Simulation summary

In2MoS2 (P-6m2), wavelength: 633, thickness: 10 | r²SCAN+rVV10 | yellowness b* 1 | chroma C* 6 | share of sunlight that a flat surface absorbs 32 % | transmittance of daylight through a film 10 nm thick 34 % | width of the hyperbolic range of photon energy 0.11 eV | contrast of the reflectance between polarisations at 633 nm 1 points
LuZrS2 (R-3m) | r2SCAN | volume 19 Å³/atom
Ru3Rh3Ge8 (C2) | PBEsol | volume 16 Å³/atom
Mg2RhH7 (Fm-3m) | r2SCAN | density 3.64 g/cm³ | cohesive energy 2.69 eV/atom